Formula & Case & Method & Remark & Result \\
\hline
CoSi₂(111) (bare, Si-Co-Si termination) & surface Si atom (bonded to 2 Co and Si, and to O of the adsorbate; 0.1 Å above the adsorbate-free surface's top heavy atom) beside adsorbed atomic O, coverage = 0.91/nm2 & r2SCAN ΔSCF on r2SCAN+rVV10 geometries & its lab check passed, but had no case like this; a bond of the surface opens & Si 2p3/2 binding energy (referenced to the Fermi level, calibrated to one measured line) 99.29 eV; EB(Si 2p3/2) − EB(substrate Si 2p3/2) -0.10 eV; initial-state contribution to the substrate-referenced silicon 2p3/2 binding-energy shift 0.00 eV; final-state term of ΔEB(Si 2p3/2) relative to the substrate peak -0.10 eV \\
adsorbate-free Ni(111) surface & ordered monolayer of the thiol C2H6S (R-SH → RS* + ½ H2, R = ethyl), molecular coverage 4.81 nm⁻², 1 per periodic cell & optB88-vdW on rev-vdW-DF2 geometries & this kind of calculation missed its lab check; such changes were mostly too negative; noisy by about 0.05 eV & work function difference (coated minus uncoated) -2.02 eV \\
gaseous GeMe3(NH2) & name: aminotrimethylgermane & ωB97X-D3(BJ) & - & energy of zero-point vibrations 3.695 eV \\
Ru(0001) (clean surface) & reaction Ru(EtCp)2 → C14H17Ru* + H* (by C-H scission; Ru(EtCp)2 = bis(ethylcyclopentadienyl)ruthenium) at a full inhibitor layer of CF3COOH (bound by CF3COOH → C2O2F3* + ½ H2; 6.3 per nm²), 1.57 nm² supercell, gas pressure 10 Pa & transition-state theory on r2SCAN+rVV10 & not checked against measurements; from a constrained structure, not a true saddle; the inhibitors move aside, over an unknown barrier; with estimated vibrations & Arrhenius Ea of the reaction from the adsorbed state at 250 °C 3.93 eV; log10 of the prefactor of the reaction from the adsorbed state in s⁻¹ at 250 °C 12.8; log10 of the rate constant from the adsorbed state in s⁻¹ at 250 °C -25.0; log10 of the reactive sticking coefficient at 250 °C -36.2 \\